Calculated properties

With HISS, we obtain for the Cd3Hg2S2Te3(11-20) surface [No. 160] (thickness t = 4.4 Å) a theoretical minimum direct band gap of 2.700 eV.